First-principles data

amorphous SiO2 surface bearing 4.1 OH groups per nm², SiH2I2 adsorbed, cell footprint 1.45 nm², gas pressure set to 10 Pa by transition-state theory on rev-vdW-DF2//r²SCAN+rVV10 (remark: not checked against measurements; one patch of a glass that a learned potential made; the slab has a lower form) → log10 of the fractional coverage of physisorbed or chemisorbed intact molecules in equilibrium with the gas at 250 °C, not counting reactions -7.1